Calculations on the dissociation of adsorbed CH₃CH₂OH into adsorbed CH₃CHOH and H on PF₃-precovered Ir(111) (2.9 PF₃ per nm²) (supercell area of 1.03 nm²) with harmonic transition-state theory on RPBE//rev-vdW-DF2 (remark: any barrier to entering the layer is left out) yield a log10 of the reactive sticking probability at 300 °C, assuming no blocking by the layer of -10.5. Calculations on an O atom (bonded to 3 Al at 1.73 to 1.88 Å; 3.7 Å from the defect's centre; 5.4 Å into the amorphous Al2O3 from the other interface) at an O vacancy (charge 0; 4.4 Å into the amorphous Al2O3 from the interface) in a stack of amorphous Al₂O₃ film on amorphous SiO₂ with HSE06 ΔSCF (remark: atoms' shifts narrowly missed their lab check; one small model of the interface; includes a wider rearrangement of the stack; atoms move off their sites) yield an EB(O 1s, with defect) − EB(O 1s, same atom without defect) of 0.78 eV.